Simulation summary

Q: What does r2SCAN+rVV10 give for the coincidence interface of Ru(0001) with N-terminated TiN(111) (commensurate 16:13 interface supercell, rotated 13.9°, TiN strained 0.3%/0.3%) (remark: the same calculation in r2SCAN missed its lab check; an idealized interface)?
A: The thermodynamic work of adhesion is 3.36 J/m^2.

Task: estimate the RPBE//r2SCAN+rVV10 result for the reaction Mg(C5H5)2(g) → MgC5H5* + C5H5* (dissociative adsorption; MgC5H5 goes to the N atom and C5H5 to the In atom) at two bonded surface atoms (bare In and bare N) on clean InN(10-10) surface (periodic surface cell, 1.61 nm²) (remark: r2SCAN+rVV10 missed its lab check on barriers; a higher saddle may lie on the way; the saddle covers only a later part of the step; the saddle may be that of another motion).
Answer: reaction barrier starting from an intermediate, E_act 0.50 eV, relative energy of the transition state (zero = separated reactants) -0.79 eV and reverse activation energy from an intermediate 0.09 eV